First-principles data

formula, symmetry, case, method, remark, principal component of A(¹⁴N) with the smallest absolute value [MHz], nitrogen-14 hyperfine interaction tensor eigenvalue with the middle absolute value [MHz], A(¹⁴N) principal value (largest in magnitude) [MHz], core-polarization contribution to the ¹⁴N isotropic hyperfine coupling constant [MHz]
wurtzite aluminum nitride, -, "C–Ca complex (CN–CaAl), charge -1, spin 1/2, about C3v symmetry, nucleus: N with 4 Al at 1.87 to 1.90 Å, 2.86 Å from the atom with the most spin, mean of 3 alike", hybrid DFT (HSE06), -, 6.18, 6.25, 13.2, -2.10
wurtzite gallium nitride, P6₃mc, "As–Fe complex (AsN–FeGa), charge +1, spin 2, about C3v symmetry, nucleus: N with 1 Fe at 1.91 Å and 3 Ga at 1.95 to 1.98 Å, 1.91 Å from the atom with the most spin, mean of 3 alike", hybrid DFT (HSE06), may be spin-contaminated, 2.69, 3.28, 5.33, -1.46